First-principles data

BaPbTe2 (R-3m) / r²SCAN / formation energy from the elements: -1.29 eV/atom
LaScSe2 (P4/mmm) / HSE06 / formation energy from the elements: -1.82 eV/atom
GaAl3N3As (Cm) / PBEsol / formation energy from the elements: -0.67 eV/atom
Si2Ge3 (C2/m) / HSE06 (remark: doubtful: it includes the strain energy of another functional's geometry) / formation energy from the elements: 0.01 eV/atom